First-principles data

Within DFT (PBE), cubic Na6O2BrCl (Fm-3m, No. 225) is found to have a hole conductivity effective mass (directional harmonic mean) of 1.570 m_e.
rhombohedral Li2TaNbO6 (R-3, No. 148) was studied in DFT (PBEsol) (remark: doubtful), where its hole conductivity effective mass (directional harmonic mean) equals 1.764 m_e.
orthorhombic ZnCd3S3Se (Amm2, No. 38) was studied in DFT (PBE), where its hole conductivity effective mass (directional harmonic mean) equals 0.270 m_e, its VRH shear modulus G equals 19.31 GPa, its E_Hill equals 51.76 GPa, its highest Γ-point phonon frequency of the simulation cell equals 284.6 cm⁻¹, its mixing energy relative to Zn4S3Se and Cd4S3Se in the Amm2 structure equals 6.175 meV/atom and its Voigt-Reuss-Hill Poisson ratio ν_VRH equals 0.340.
trigonal Mg3Cd3Te5S (P31m, No. 157) was studied in DFT-LDA, where its hole conductivity effective mass (directional harmonic mean) equals 0.268 m_e.
monoclinic MgCd4HgSeS5 (Cm, No. 8) was studied in AM05, where its hole conductivity effective mass (directional harmonic mean) equals 0.369 m_e and its mixing energy relative to MgCd4HgSe6 and MgCd4HgS6 in the Cm structure equals 5.556 meV/atom.
A sheet of HfZrS2Se2 was studied in DFT (PBE), where its hole conductivity effective mass (directional harmonic mean) equals 0.193 m_e.
trigonal WSSe (P-3m1, No. 164) was studied in rev-vdW-DF2, where its hole conductivity effective mass (directional harmonic mean) equals 0.821 m_e.
Within PBEsol+D3(BJ), tetragonal Rb3KSe2Br12 (P-4m2, No. 115) (remark: doubtful) is found to have a hole conductivity effective mass (directional harmonic mean) of 1.221 m_e.